Crystal, Symmetry, Method, Result
NiBa₂P, "Imm2, no. 44", r2SCAN+rVV10, "net magnetisation M of the isolated layer 0.98 μB per formula unit; vertical distance between the top and bottom atoms of a layer 3.66 Å; bulk interlayer spacing 8.04 Å; d_min (interlayer, atom to atom) 4.80 Å"
NiP₂F₁₂, "P-1, no. 2", r2SCAN+U+rVV10, "net magnetisation M of the isolated layer 2 μB per formula unit; vertical distance between the top and bottom atoms of a layer 6.51 Å; bulk interlayer spacing 7.76 Å; d_min (interlayer, atom to atom) 2.81 Å"
CoIrCl6, P1, r2SCAN+U+rVV10, "net magnetisation M of the isolated layer 2 μB per formula unit; vertical distance between the top and bottom atoms of a layer 2.73 Å; bulk interlayer spacing 5.62 Å; d_min (interlayer, atom to atom) 3.48 Å"
La2CoSi, R3m, r2SCAN+rVV10, "net magnetisation M of the isolated layer 1 μB per formula unit; vertical distance between the top and bottom atoms of a layer 3.57 Å; strain ε of the layer when freed from the bulk 0.9 %; bulk interlayer spacing 7.37 Å; d_min (interlayer, atom to atom) 4.34 Å"
IrSnS₄, "P2/m, no. 10", r2SCAN+rVV10, "net magnetisation M of the isolated layer 0.79 μB per formula unit; vertical distance between the top and bottom atoms of a layer 2.77 Å; bulk interlayer spacing 5.35 Å; d_min (interlayer, atom to atom) 2.98 Å"
TiBr₃ (titanium tribromide), "P-1, no. 2", r2SCAN+U+rVV10, "net magnetisation M of the isolated layer 1 μB per formula unit; vertical distance between the top and bottom atoms of a layer 2.98 Å; bulk interlayer spacing 6.18 Å; d_min (interlayer, atom to atom) 3.83 Å"
CrPt₂Se₆, "C2/m, no. 12", r2SCAN+rVV10, "net magnetisation M of the isolated layer 2.66 μB per formula unit; vertical distance between the top and bottom atoms of a layer 2.93 Å; strain ε of the layer when freed from the bulk -1.9 %; bulk interlayer spacing 5.65 Å; d_min (interlayer, atom to atom) 3.45 Å"
CoSeI, Pmmn, r2SCAN+rVV10, "net magnetisation M of the isolated layer 0.05 μB per formula unit; vertical distance between the top and bottom atoms of a layer 5.75 Å; strain ε of the layer when freed from the bulk -0.3 %; bulk interlayer spacing 8.46 Å; d_min (interlayer, atom to atom) 4.04 Å"
Mn₃Se₄O₁₂, "P-1, no. 2", r2SCAN+U+rVV10, "net magnetisation M of the isolated layer 13 μB per formula unit; vertical distance between the top and bottom atoms of a layer 5.93 Å; bulk interlayer spacing 6.73 Å; d_min (interlayer, atom to atom) 2.65 Å"
C16H20CoMo6N6O22, P-1, r2SCAN+rVV10, "net magnetisation M of the isolated layer 3 μB per formula unit; vertical distance between the top and bottom atoms of a layer 11.68 Å; bulk interlayer spacing 9.41 Å; d_min (interlayer, atom to atom) 1.96 Å"
V₂Se₃S, "Pm, no. 6", r2SCAN+rVV10, "net magnetisation M of the isolated layer 2.16 μB per formula unit; vertical distance between the top and bottom atoms of a layer 3.11 Å; bulk interlayer spacing 5.91 Å; d_min (interlayer, atom to atom) 3.44 Å"
CoNi₂Br₆, "C2/m, no. 12", r2SCAN+U+rVV10, "net magnetisation M of the isolated layer 7 μB per formula unit; vertical distance between the top and bottom atoms of a layer 2.89 Å; strain ε of the layer when freed from the bulk 0.0 %; bulk interlayer spacing 6.11 Å; d_min (interlayer, atom to atom) 3.85 Å"
Eu₂O₃H₂, "P-3m1, no. 164", r2SCAN+rVV10, "net magnetisation M of the isolated layer 14 μB per formula unit; vertical distance between the top and bottom atoms of a layer 7.24 Å; strain ε of the layer when freed from the bulk 0.7 %; bulk interlayer spacing 8.15 Å; d_min (interlayer, atom to atom) 2.26 Å"
BaSrIr, P21/m, r2SCAN+rVV10, "net magnetisation M of the isolated layer 0.39 μB per formula unit; vertical distance between the top and bottom atoms of a layer 5.50 Å; bulk interlayer spacing 8.77 Å; d_min (interlayer, atom to atom) 4.62 Å"
BiCu3O2(SeO3)2Cl, Pmmn, r2SCAN+rVV10, "net magnetisation M of the isolated layer 3 μB per formula unit; vertical distance between the top and bottom atoms of a layer 6.04 Å; bulk interlayer spacing 7.19 Å; d_min (interlayer, atom to atom) 2.74 Å"
Co₂AgF₁₂, "P-1, no. 2", r2SCAN+U+rVV10, "net magnetisation M of the isolated layer 9 μB per formula unit; vertical distance between the top and bottom atoms of a layer 7.37 Å; bulk interlayer spacing 8.20 Å; d_min (interlayer, atom to atom) 2.77 Å"
W₂CoCl₁₀, "Cc, no. 9", r2SCAN+U+rVV10, "net magnetisation M of the isolated layer 1 μB per formula unit; vertical distance between the top and bottom atoms of a layer 2.90 Å; bulk interlayer spacing 5.76 Å; d_min (interlayer, atom to atom) 3.51 Å"
RhPt₃Se₈, "R-3m, no. 166", r2SCAN+rVV10, "net magnetisation M of the isolated layer 0.83 μB per formula unit; vertical distance between the top and bottom atoms of a layer 2.71 Å; strain ε of the layer when freed from the bulk -1.4 %; bulk interlayer spacing 5.54 Å; d_min (interlayer, atom to atom) 3.60 Å"
CrBr₂Cl, "C2/m, no. 12", r2SCAN+U+rVV10, "net magnetisation M of the isolated layer 3 μB per formula unit; vertical distance between the top and bottom atoms of a layer 2.89 Å; bulk interlayer spacing 6.09 Å; d_min (interlayer, atom to atom) 3.75 Å"